Calculated properties

compound	symmetry	system	functional	remark	result
La4RhSi5O18	P1	-	HSE	-	theoretical bandgap energy 2.51 eV
Sc3SnTe2	Immm	-	r2SCAN+rVV10	81% if the elements aren't told apart	area fraction of the dominant facet family in the Wulff shape 47 %
CaPdZn	Pnma	(210) surface	r²SCAN	-	surface energy σ 0.91 J/m^2
LiHg3	P6_3/mmc	(10-10)-oriented surface	r²SCAN	-	vacuum work function 3.82 eV
ZnGaAlO4	Imma	-	r²SCAN	-	crystallographic density D_x 5.42 g/cm³; energy above the convex hull of competing phases 8 meV per atom; atomisation energy per atom 5.18 eV/atom
Lu7Y8VO16(O2)8	Cm	-	r²SCAN	-	shear modulus 69 GPa; elastic modulus 182 GPa
ScIrAl	Pnma	(112) surface	r²SCAN	-	surface energy σ 1.66 J/m^2
CaCu5-type GdFe5	P6/mmm	-	r²SCAN	-	formation energy from the elements 0.00 eV/atom
ordered Cd0.75Zn0.25O	Pmn2_1	-	HSEsol	-	net spin moment 0.00 μB per atom
Fe2WO6	Pbcn	-	r2SCAN+U+rVV10	-	largest local moment 3.95 Bohr magnetons; μ_0M 0.00 T; ferromagnetic stabilization energy relative to the lowest competing magnetic order -101 meV per magnetic atom
La3CuSi2	Pnma	-	r2SCAN+rVV10	-	shear modulus 34 GPa; elastic modulus 84 GPa
Ba8CdNi7F32	P1	-	r2SCAN+U	-	shear modulus 28 GPa; elastic modulus 73 GPa
Ni5GaAl2	Cmmm	(110)-oriented surface, spin-paired calculation	r²SCAN	-	vacuum work function 4.75 eV
RuW12Mo11O48	Cmmm	-	r2SCAN+U	-	volume per atom 11.7 Å³/atom
NaNi2Se2	P-3m1	no spin	r²SCAN	-	volume per atom 17.9 Å³/atom
molybdenite (MoS2)	P6_3/mmc	Zn interstitial defect (Zn_i)	the study of a defect in HSE06 (with r2SCAN+rVV10's lattice and size correction)	-	donor level below the CBM (HSE06) 0.52 eV; deepest defect level from the nearest band edge (HSE06) 0.61 eV
AgZn2O(BO3)	P21/c	-	the study of doping limits (r2SCAN, against HSE06's band edges)	-	p-type doping limit relative to the valence band maximum 0.97 eV
Ti15NbN16	Im-3m	-	r²SCAN	-	crystallographic density D_x 5.62 g/cm³; energy above the convex hull of competing phases 13 meV per atom; atomisation energy per atom 6.68 eV/atom; density of states at the Fermi level 0.35 per eV per atom
La2O2(O2)	C2/m	-	r²SCAN	-	crystallographic density D_x 6.10 g/cm³; energy above the convex hull of competing phases -67 meV per atom; atomisation energy per atom 6.35 eV/atom
CuMgInTe3	P-4	-	r²SCAN	-	crystallographic density D_x 5.15 g/cm³; energy above the convex hull of competing phases 16 meV per atom; atomisation energy per atom 3.05 eV/atom
V2WCr	Fm-3m	-	r²SCAN	-	shear modulus 92 GPa; elastic modulus 232 GPa
ZrAsSe	P4/nmm	-	r2SCAN+rVV10	-	volume per atom 19.6 Å³/atom
SrAcRh	Pnma	(301) surface	r²SCAN	-	surface energy σ 0.55 J/m^2
zircon-type ScPO4	-	Zn interstitial defect (Zn_i)	r2SCAN, against HSE06's band edges	-	E_C − E_D 1.54 eV; acceptor level position above E_v 5.50 eV; deepest defect energy level (above the VBM or below the CBM, whichever is closer) 1.54 eV
La2MgAl7	P-4m2	(100) surface	r²SCAN	-	surface energy σ 0.98 J/m^2
Ba2Ag5Al5	Amm2	-	r²SCAN	-	root-mean-square Fermi speed ⟨v_F²⟩^(1/2) 4.20 10⁵ m/s; plasma frequency ω_p along a 2.69 eV; plasma energy along the b direction 2.63 eV; plasma frequency for light polarized along c 2.80 eV
SrH(OH)	P2_1/m	(10-2)-oriented surface	r²SCAN	-	surface energy σ 0.39 J/m^2
MgS2O7	P-1	-	r²SCAN	-	position of the hole polaron level relative to the valence band edge 2.63 eV; hole self-trapping energy 1.07 eV
TcIr	P-6m2	-	r²SCAN	-	crystallographic density D_x 17.10 g/cm³; energy above the convex hull of competing phases 93 meV per atom; atomisation energy per atom 6.91 eV/atom; density of states at the Fermi level 0.71 per eV per atom
Ti3InO	Cmcm	(130)-oriented surface	r²SCAN	on (130), next to In and Ti	r2SCAN dissociative adsorption energy of H2 (adjacent fragments) -1.26 eV
Sn7RuW8O32	C2	(11-1)-oriented surface	r²SCAN	-	surface energy σ 0.41 J/m^2
ordered GeSe0.25S0.75	P-1	Ti replacing Ge (Ti_Ge)	r2SCAN+rVV10, against HSE06's band edges	-	E_C − E_D 0.96 eV; acceptor level position above E_v 1.31 eV; deepest defect energy level (above the VBM or below the CBM, whichever is closer) 0.67 eV